| crystal | symmetry | case | functional | result |
|---|---|---|---|---|
| rhombohedral GeSb2Se4 | R-3m | -2.25% uniaxial deformation along [0001] | r2SCAN+rVV10 | E(ε) − E(0) 1.646 meV per atom; uniaxial normal stress (compression negative) -0.937 GPa |
| rhombohedral ordered In0.5Ga0.5N | R-3m | under biaxial strain of +0.8% in the (10-10) plane | GFN1-xTB (tight binding) | E(ε) − E(0) 1.025 meV per atom; direction-averaged in-plane stress σ_ip (positive for tension) 1.631 GPa |
| hexagonal barium nickelate (BaNiO3) | P6_3mc | (0001) biaxial strain, ε_∥ = +2%, ε_⊥ = 0 | PBEsol | E(ε) − E(0) 6.601 meV per atom; direction-averaged in-plane stress σ_ip (positive for tension) 3.845 GPa |
| tetragonal dizirconium silicide (Zr2Si) | I4/mcm | under biaxial strain of +0.8% in the (001) plane | PET-OMat-S (machine-learned potential) | E(ε) − E(0) 1.754 meV per atom; direction-averaged in-plane stress σ_ip (positive for tension) 1.832 GPa |